r²SCAN gives intermetallic MgCo4Ga3 (R-3m) a bulk modulus of 177 GPa.
MACE-MPA-0 (machine-learned potential) gives S3SeTe3Zn7 (Cm) a bulk modulus of 50 GPa.
r²SCAN predicts that Sr3Au2Sn2Pb2 (Cm) has a bulk modulus of 45 GPa.
GGA-PBEsol predicts that intermetallic FeCo3Ni4 (R3m) has a bulk modulus of 226 GPa.
GGA-PBEsol predicts that Hg2In3Li3S2Se6 (P1) has a bulk modulus of 38 GPa.
GGA-PBEsol predicts that Ba3HfZr2P6 (C2/m) has a bulk modulus of 77 GPa.
PET-OMat-S (machine-learned potential) predicts that Co4ZnGa3 (P4/mmm) has a bulk modulus of 170 GPa.
GGA-PBEsol predicts that LaAuO3 (P21/m) has a bulk modulus of 106 GPa.
EAM (force field) predicts that intermetallic Pd20AgAu3 (I4/mmm) has a bulk modulus of 185 GPa.
MACE-MPA-0 (machine-learned potential) gives intermetallic Ta3NbNi4 (I4mm) a bulk modulus of 158 GPa.
MACE-MPA-0 (machine-learned potential) gives Mg4CoIr3Sn4 (I-42m) a bulk modulus of 78 GPa.
PET-OMAD-S (machine-learned potential) predicts that intermetallic TiTaMo2 (Cmcm) has a bulk modulus of 186 GPa.